First-principles data

AlC (P3̄) by r2SCAN+rVV10 -> theoretical density 2.58 g/cm3, ΔE vs. competing phases 170 meV atom⁻¹, cohesion energy 5.75 eV per atom, DOS at the Fermi level 0.07 per eV per atom
La₂Ge₂VN₅ (P4̄2₁m) by DFT-r2SCAN -> theoretical density 5.59 g/cm3, ΔE vs. competing phases 107 meV atom⁻¹, cohesion energy 5.40 eV per atom
rubidium vanadium(III) diphosphate (P2₁/c) by r2SCAN+U -> theoretical density 3.42 g/cm3, ΔE vs. competing phases -50 meV atom⁻¹
InTi4N5 (R-3m) by DFT-r2SCAN -> theoretical density 6.18 g/cm3, ΔE vs. competing phases 151 meV atom⁻¹, cohesion energy 5.96 eV per atom, DOS at the Fermi level 0.36 per eV per atom
BaNi₂TiO₆ (P1) by r2SCAN+U -> theoretical density 5.39 g/cm3, ΔE vs. competing phases 45 meV atom⁻¹
GdCu₂O₄ (C2/c) by r2SCAN+U -> theoretical density 7.41 g/cm3, ΔE vs. competing phases -42 meV atom⁻¹
cobalt metastannate (R3c) by DFT-r2SCAN -> theoretical density 6.69 g/cm3, ΔE vs. competing phases 66 meV atom⁻¹, cohesion energy 4.83 eV per atom
Cu₃GaO₃ (P1) by DFT-r2SCAN -> theoretical density 6.76 g/cm3, ΔE vs. competing phases 45 meV atom⁻¹, cohesion energy 4.33 eV per atom, DOS at the Fermi level 0.10 per eV per atom
KPb4B3N6 (Im-3m) by DFT-r2SCAN -> theoretical density 7.02 g/cm3, ΔE vs. competing phases 576 meV atom⁻¹, cohesion energy 4.33 eV per atom, DOS at the Fermi level 0.04 per eV per atom
SrZn₂MoN₄ (I4̄2d) by DFT-r2SCAN -> theoretical density 5.17 g/cm3, ΔE vs. competing phases 178 meV atom⁻¹, cohesion energy 4.13 eV per atom
Sr₄RuO₆ (R3̄c) by DFT-r2SCAN -> theoretical density 5.59 g/cm3, ΔE vs. competing phases -2 meV atom⁻¹, cohesion energy 5.36 eV per atom
VPt₂Al₃ (C2/m) by DFT-r2SCAN -> theoretical density 9.94 g/cm3, ΔE vs. competing phases 58 meV atom⁻¹, cohesion energy 5.34 eV per atom, DOS at the Fermi level 0.27 per eV per atom